Computed values

DFT (LDA) run on MgGa2S3Se (P1) (remark: doubtful: it includes the strain energy of another functional's geometry) finished: formation energy per atom = -0.93 eV atom⁻¹
revTPSS run on YScZn6 (P4/mmm) finished: formation energy per atom = -0.29 eV atom⁻¹
DFT (LDA) run on GeO2 (Fm-3m) finished: formation energy per atom = -1.34 eV atom⁻¹; vs measured: GeO2 (hexagonal, P3121): formation enthalpy = -551 kJ/mol (298 K)
WC run on LiTi2IO6 (R3) (remark: doubtful: it includes the strain energy of another functional's geometry) finished: formation energy per atom = -2.15 eV atom⁻¹
DFT-PBEsol run on Ag4Zr2Se3S3 (Cm) finished: formation energy per atom = -0.74 eV atom⁻¹
DFT-PBEsol run on BaPdSn2 (R-3m) finished: formation energy per atom = -0.73 eV atom⁻¹
DFT (r2SCAN) run on La2Pt2Hg (Immm) (remark: doubtful: it relaxed to a cell whose proportions differ from the given one's by over 8%) finished: formation energy per atom = -1.02 eV atom⁻¹
PBEsol+D3(BJ) run on NaLiZnPbSe4 (Pc) finished: formation energy per atom = -0.56 eV atom⁻¹
AM05 run on TaRh2 (Cmmm) (remark: doubtful: it includes the strain energy of another functional's geometry) finished: formation energy per atom = -0.59 eV atom⁻¹
TM run on L21 MnRu2Sb finished: formation energy per atom = -0.26 eV atom⁻¹
optB88-vdW run on In5AlN6 (Pmm2) (remark: doubtful: it includes the strain energy of another functional's geometry) finished: formation energy per atom = -0.38 eV atom⁻¹
DFT (r2SCAN) run on LaAuAlSi2 (I4mm) finished: formation energy per atom = -0.56 eV atom⁻¹
r²SCAN+SOC run on Tl3SbS3 (Cm) (remark: doubtful: it includes the strain energy of another functional's geometry) finished: formation energy per atom = -0.05 eV atom⁻¹
optPBE-vdW run on BaAuSi (P-6m2) finished: formation energy per atom = -0.62 eV atom⁻¹
DFT (r2SCAN) run on PbSn2S2Se (Cmc21) finished: formation energy per atom = -0.51 eV atom⁻¹
r²SCAN+rVV10+SOC run on Hf4NbVC6 (C2/m) finished: formation energy per atom = -0.95 eV atom⁻¹